With r2SCAN, we obtain for Nb2VN3 in R32 a volume of 10.2 Å³ per atom.